DFT results

We ran r²SCAN0 on triclinic CaTi2O5 (space group P-1, triclinic) (on the lattice of CaGe2O5) and found that its optical absorption threshold at 10 per micron is 6.051 eV, its 589 nm reflectivity is 11.81 %, its RI at 589 nm is 2.047, its extinction coefficient k at 589 nm is 0.000, its RI at 193 nm is 3.063 and its extinction coefficient k at 193 nm is 0.512.
We ran PBEsol on NaZrPO5 (space group C2/c) (+3.6% biaxial strain in the (001) plane, other dimensions held) and found that its optical absorption threshold at 10 per micron is 4.527 eV, its 589 nm reflectivity is 9.850 %, its RI at 589 nm is 1.915, its extinction coefficient k at 589 nm is 0.000, its RI at 193 nm is 1.721 and its extinction coefficient k at 193 nm is 0.662.